First-principles data

| crystal | symmetry | method | result |
|---|---|---|---|
| Ca2PtGa12 | P4/mmm | r2SCAN | energy of formation -0.42 eV per atom |
| C22H18CuN2O18Yb2 | P-1, triclinic | r²SCAN+rVV10 | elastic constant (C45) 1.8 GPa; elastic constant (C46) 7.4 GPa; elastic constant (C56) 7.9 GPa |